Simulation summary

At the PBEsol ΔSCF on r2SCAN+rVV10 geometries level, a surface Ta atom (bonded to 10 Ta, and to Al of the adsorbate; level with the adsorbate-free surface's top heavy atom; one of 2 alike) beside the adsorbed product of the step AlMe2* → AlMe* + Me* (earlier: AlMe3 monomer dissociates at its bond to Me) on bare Ta(110) (coverage 0.81 per nm²) (remark: its lab check passed, but had no case like this; the product may have lower forms) shows a Ta 4f7/2 core-level binding energy relative to E_F (calibrated against one experimental peak) of 21.66 eV and a Ta 4f7/2 relative binding energy (substrate line set to zero) of 0.10 eV.